{"formula": "monoclinic WO3 (tungstia)", "sg": "P21/c", "case": "(001) surface", "xc": "r²SCAN+U+rVV10", "ionization potential [eV]": 8.32}
{"formula": "rhombohedral Y6WO12", "sg": "R-3", "case": "(0001) surface", "xc": "r²SCAN", "ionization potential [eV]": 6.16}
{"formula": "AgInZrF8", "sg": "C2/c", "case": "(100) surface", "xc": "r²SCAN", "ionization potential [eV]": 7.74}
{"formula": "tetragonal AgCu2PSe4", "sg": "I-42m", "case": "(001) surface", "xc": "r²SCAN", "ionization potential [eV]": 5.04}